First-principles data

Ru3RhCo2Al6 (#65), +1.6% biaxial strain in (001), no Poisson relaxation
functional: DFT (r2SCAN)
mean distance to the nearest neighbour: 2.549 Å
shortest distance from Co to its first shell of neighbours: 2.532 Å
longest distance from Co to its first shell of neighbours: 2.557 Å

rock-salt aluminum nitride
functional: hybrid DFT (HSE06)
calculated band gap: 5.73 eV
expt.: AlN (wurtzite, P63mc): band gap 6.23 eV

Ba2TiSnO6 (#25), +2% biaxial strain in (001), no Poisson relaxation
functional: DFT-PBE
remark: without LO-TO splitting
top optical phonon: 601 cm-1

TaNb2N3 (#8)
functional: DFT (LDA)
density of states within about 0.2 eV of the Fermi level: 0.089 states/eV per atom

PbMg2SeTe2 (#44)
functional: DFT (r2SCAN)
longest distance from Te to its first shell of neighbours: 3.121 Å

SiGe (#187)
functional: revPBE
calculated band gap: 0.19 eV
expt.: Si0.5Ge0.5 (alloy, amorphous): optical gap 1.43 eV (film, hydrogenated a-Si,Ge:H, about 50 at.% Ge, magnetron sputtered, Tauc plot)

Hf3SnO8 (#115)
functional: revPBE
calculated band gap: 2.44 eV

AlGaNSb (#7), +1% [001] uniaxial strain
functional: DFT-PBE
longest distance from N to its first shell of neighbours: 2.180 Å
mean transverse strain: -0.174 %

Mn2SiB (#31)
functional: MACE-MPA-0 (machine-learned potential)
lowest optical phonon at the zone centre (negative if imaginary): 147.3 cm⁻¹

zirconium silicate (#186), under biaxial strain of +1% in the (0001) plane
functional: SevenNet-0 (machine-learned potential)
energy relative to the unstrained cell: 1.708 meV/atom
mean in-plane stress, positive in tension: 1.152 GPa

Ga5AlN6 (#146)
functional: MACE-MPA-0+D3(BJ) (machine-learned potential)
volume: 11.3 Å³/atom

Be2Mo (#227), pressure: 9 GPa
functional: DFT (r2SCAN)
calculated band gap: 0.00 eV